Calculated properties

B$_{7}$AsO$_{12}$ in P3$_{1}$ / r²SCAN / net moment 0.00 μB/atom